crystal	space group	theory	remark	ΔE_f [eV/atom]
TaSn3Se6Te2	P-6m2	OFR2	doubtful: it includes the strain energy of another functional's geometry	-0.2
BaCuN	C2/c	PBEsol+D3(BJ)	doubtful: it includes the strain energy of another functional's geometry	-0.4
BGa3Al3Sb7	R3m	PBEsol	-	0.0
CaScSn6	P4/mmm	PET-OMat-S (machine-learned potential)	-	-0.3
Sr2Ca2Cr3O10	I4/mmm	PBE+U	-	-2.7
MnAu5Ag2	I4/mmm	LDA	-	0.0
Zr2Ni2Cu	C2/c	r²SCAN+rVV10	doubtful: it includes the strain energy of another functional's geometry	-0.3
Sc3In5	Cmmm	PBEsol	-	-0.4